DFT results

When TaVC in P2/m, No. 10 is calculated with r²SCAN+rVV10, the net magnetic moment is 0.0 μB/atom.
When BaIn2Te4 in Cccm, No. 66 is calculated with r²SCAN+rVV10, the theoretical band gap is 1.2 eV.